First-principles data

Formula & Symmetry & experiment & Theory & Mass per unit volume [g/cm3] & Energy relative to competing phases [meV per atom] & Cohesive energy of the solid [eV/atom] \\
\hline
monoclinic ScAlO3 & No. 12 & ScAlO3 (perovskite, Pnma): density = 4.28 g/cm³ & r2SCAN & 3.55 & 30 & 6.78 \\